Simulation summary

CaSnSe<sub>2</sub> (R-3m, #166); MACE-MPA-0 (machine-learned potential); stiffness matrix element C44: 34.40 GPa; Poisson's ratio (Hill): 0.279; isotropic aggregate V<sub>P</sub>: 4.183 km s⁻¹; shear sound speed (polycrystalline): 2.315 km s⁻¹; θ<sub>D</sub> from elastic constants: 253.2 K